r²SCAN run on Pt₅Sc₂Si₃ (space group Cmc2₁) finished: mean Bader basin volume (Sc) = 10.3 Å³, mean Bader basin volume (Pt) = 21.2 Å³, mean Bader basin volume (Si) = 10.4 Å³